amorphous oxide of In and Zn in the atomic ratio 1:5, Zn atom (bonded to 4 O; 3.73 Å from the defect) at an O vacancy (charge +2; the missing O was bonded to 4 Zn; nearest metals Zn at 2.1 Å, Zn at 2.4 Å, Zn at 2.5 Å, Zn at 3.1 Å and Zn at 3.2 Å) / LAK on r2SCAN geometries (remark: such values missed their lab check; a learned potential made the glass; includes a lasting rearrangement of the glass) / ⁶⁷Zn quadrupole coupling constant (C_Q): 18.2 MHz
non-crystalline In–Ga–Zn oxide with [In]:[Ga]:[Zn] = 3:2:1, Zn atom (bonded to 4 O; to 5 O without the defect; 2.45 Å from the defect) at an O vacancy holding one H (charge +1; as H on metal; the missing O was bonded to 1 Ga and 3 Zn; nearest metals Ga at 1.8 Å, Zn at 2.1 Å, Zn at 2.4 Å, Zn at 2.5 Å and In at 3.2 Å) / DFT (r2SCAN) (remark: such values missed their lab check; a learned potential made the glass) / ⁶⁷Zn quadrupole coupling constant (C_Q): 26.5 MHz / η (EFG): 0.50
amorphous In-Zn oxide (In:Zn = 1:2), Zn atom (bonded to 3 O and 1 H; to 4 O without the defect; 1.83 Å from the defect) at an O vacancy holding one H (charge +1; as H on metal; the missing O was bonded to 4 Zn; nearest metals Zn at 1.9 Å, Zn at 1.9 Å, Zn at 2.0 Å, Zn at 2.5 Å and Zn at 3.5 Å) / HSE06 on r2SCAN geometries (remark: such values missed their lab check; a learned potential made the glass) / ⁶⁷Zn quadrupole coupling constant (C_Q): -25.0 MHz
amorphous oxide of Ga and Zn in the atomic ratio 1:2, Zn atom (bonded to 3 O; to 4 O without the defect; 2.96 Å from the defect) at interstitial H (charge -1; as a hydroxyl; nearest metals Ga at 2.4 Å, Zn at 2.5 Å, Zn at 2.5 Å, Zn at 2.7 Å and Zn at 2.7 Å) / LAK on r2SCAN geometries (remark: such values missed their lab check; a learned potential made the glass; metals trap two of the electrons, and in HSE06 such forms are almost never as stable as charge +1; includes a lasting rearrangement of the glass) / ⁶⁷Zn quadrupole coupling constant (C_Q): 60.1 MHz
amorphous oxide of Ga and Zn in the atomic ratio 1:1, Zn atom (bonded to 4 O at 1.94 to 2.01 Å), pristine, quenched model 7 / LAK on r2SCAN geometries (remark: such values missed their lab check; a learned potential made the glass) / ⁶⁷Zn quadrupole coupling constant (C_Q): 11.5 MHz
amorphous In-Ga-Zn oxide (In:Ga:Zn = 5:1:6), Zn atom (bonded to 5 O at 2.01 to 2.38 Å), defect-free, quenched sample 6 / r2SCAN with semicore states (remark: such values missed their lab check; a learned potential made the glass; the sign means little, as η is near 1) / ⁶⁷Zn quadrupole coupling constant (C_Q): -23.8 MHz
amorphous oxide of Ga and Zn in the atomic ratio 2:1, Zn atom (bonded to 5 O; 3.71 Å from the defect) at an O vacancy (charge 0; the missing O was bonded to 2 Ga and 1 Zn; nearest metals Ga at 1.4 Å, Ga at 1.6 Å, Zn at 2.4 Å, Ga at 3.1 Å and Ga at 3.3 Å) / HSE06 on r2SCAN geometries (remark: such values missed their lab check; a learned potential made the glass) / ⁶⁷Zn quadrupole coupling constant (C_Q): 22.8 MHz
amorphous oxide of Ga and Zn in the atomic ratio 1:5, Zn atom (bonded to 3 O; to 4 O without the defect; 2.11 Å from the defect) at an O vacancy (charge 0; the missing O was bonded to 2 Ga and 1 Zn; nearest metals Ga at 1.5 Å, Ga at 1.5 Å, Zn at 2.1 Å, Zn at 3.0 Å and Zn at 3.4 Å) / HSE06 on r2SCAN geometries (remark: such values missed their lab check; a learned potential made the glass) / ⁶⁷Zn quadrupole coupling constant (C_Q): 40.2 MHz